First-principles data

[HSE06 + one-dimensional multiphonon theory] 4H-silicon carbide, Be–Cl complex (Be_Si–Cl_C), hk pair with h on the C sublattice and k on the Si sublattice, net magnetic moment 1 μB when the charge is 0 and 0 μB when it is -1 (remark: depends on the cell's size; such values missed their lab check badly, and real capture can be far faster): direct multiphonon capture cross-section at 300 K (electron capture at charge 0) = 1.5e-14 cm², direct multiphonon capture cross-section at 150 K (electron capture at charge 0) = 2.2e-14 cm², direct multiphonon capture cross-section at 450 K (electron capture at charge 0) = 1.1e-14 cm², direct multiphonon capture coefficient at 300 K (electron capture at charge 0) = 2.9e-07 cm³/s, activation energy of the capture cross-section near 300 K (electron capture at charge 0) = -0.02 eV
[r²SCAN + one-dimensional multiphonon theory with HSE06 coupling] tetragonal SrTiO3 (space group I4/mcm), Cr on Ti's site, net spin 2 μB at charge 0 and 3 μB at charge -1 (remark: the carrier changes its orbital on the way; depends on the cell's size; may include a distortion of the host itself; such values missed their lab check badly, and real capture can be far faster): direct multiphonon capture cross-section at 300 K (electron capture at charge 0) = 2.6e-16 cm²
[HSE06 + one-dimensional multiphonon theory] diamond cubic silicon, C–Na complex (C_Si–Na_i), N↑ − N↓ equivalent to 0 μB at q = +1 and 1 μB at q = 0 (remark: one charge is never the lowest (negative U); the pair isn't bound at some charges; one vibration describes it poorly; from an extrapolated curve; other routes probably dominate; such values missed their lab check badly, and real capture can be far faster): direct multiphonon capture cross-section at 300 K (electron capture at charge +1) = 7.3e-19 cm², direct multiphonon capture cross-section at 150 K (electron capture at charge +1) = 6e-24 cm², direct multiphonon capture cross-section at 450 K (electron capture at charge +1) = 3.1e-17 cm², direct multiphonon capture coefficient at 300 K (electron capture at charge +1) = 1.5e-11 cm³/s, activation energy of the capture cross-section near 300 K (electron capture at charge +1) = 0.30 eV
[HSE06 + one-dimensional multiphonon theory] InGaZnO4 (space group P2/m), W on In's site next to a vacancy of Ga, with its cations ordered, on the In site with 6 O neighbours at a mean 2.19 Å, net spin 1 μB at charge +1 and 0 μB at charge 0, in a metastable form at charge +1 (remark: the same atoms are lower as another defect; the carrier changes its orbital on the way; other routes probably dominate; such values missed their lab check badly, and real capture can be far faster): direct multiphonon capture cross-section at 300 K (electron capture at charge +1) = 1.3e-17 cm², direct multiphonon capture cross-section at 150 K (electron capture at charge +1) = 2.3e-18 cm², direct multiphonon capture cross-section at 450 K (electron capture at charge +1) = 3.5e-17 cm², direct multiphonon capture coefficient at 300 K (electron capture at charge +1) = 2.9e-10 cm³/s, activation energy of the capture cross-section near 300 K (electron capture at charge +1) = 0.07 eV
[DD-r²SCAN + one-dimensional multiphonon theory with HSE06 coupling] wurtzite gallium nitride, Mg–vacancy complex (Mg_Ga–V_Ga), N↑ − N↓ equivalent to 3 μB at q = -1 and 2 μB at q = -2 (remark: the spin is unsure; the pair isn't bound at some charges; from an extrapolated curve; other routes probably dominate; such values missed their lab check badly, and real capture can be far faster): direct multiphonon capture cross-section at 300 K (electron capture at charge -1) = 1.2e-23 cm²
[HSE06 + one-dimensional multiphonon theory] monoclinic zirconia (space group P21/c, monoclinic), C in an interstitial position (C_i), spin state with total moment 1 μB for defect charge -1 and 0 μB for defect charge -2, metastable form of the defect at charge -1 (remark: one charge is never the lowest (negative U); depends on where the coupling is taken; such values missed their lab check badly, and real capture can be far faster): direct multiphonon capture cross-section at 300 K (electron capture at charge -1) = 9.5e-19 cm², direct multiphonon capture cross-section at 150 K (electron capture at charge -1) = 8.3e-20 cm², direct multiphonon capture cross-section at 450 K (electron capture at charge -1) = 4.7e-18 cm², direct multiphonon capture coefficient at 300 K (electron capture at charge -1) = 6.3e-12 cm³/s, activation energy of the capture cross-section near 300 K (electron capture at charge -1) = 0.10 eV
[r²SCAN + one-dimensional multiphonon theory with HSE06 coupling] monoclinic hafnium oxide (space group P21/c, monoclinic), N–N complex (N_O–N_O), at O sites with 3 Hf neighbors (average 2.08 Å) and 3 Hf neighbors (average 2.08 Å), spin moment 1 μB in the +3 charge state and 2 μB in the +2 charge state, with the +3 charge state in a metastable structure (remark: it has rearranged away from the named sites; the spin is unsure; the host also self-traps holes; from an extrapolated curve; the repulsion is overstated; such values missed their lab check badly, and real capture can be far faster): direct multiphonon capture cross-section at 300 K (hole capture at charge +2) = 1e-19 cm²
[r²SCAN + one-dimensional multiphonon theory with HSE06 coupling] wurtzite AlN (space group P63mc), Ge on Al's site next to a vacancy of N, net spin 1 μB at charge -1 and 0 μB at charge -2, in a metastable form at charge -1 (remark: one charge is never the lowest (negative U); other routes probably dominate; depends on where the coupling is taken; such values missed their lab check badly, and real capture can be far faster): direct multiphonon capture cross-section at 300 K (electron capture at charge -1) = 5.8e-20 cm²